First-principles data

Q: What does HSE06 on r2SCAN geometries give for an O atom (bonded to 1 In, 2 Ga and 1 Zn; 3.18 Å from the defect) at an O vacancy holding one H (charge -1; as H on metal; the missing O was bonded to 1 In and 3 Ga; nearest metals Ga at 2.0 Å, Ga at 2.2 Å, Ga at 2.5 Å, In at 2.5 Å and In at 2.9 Å) in InGaZnO₄ in the amorphous phase (remark: such values missed their lab check; a learned potential made the glass; metals trap two of the electrons, and in HSE06 such forms are almost never as stable as charge +1)?
A: The C_Q (e²qQ/h) of ¹⁷O is -2.02 MHz.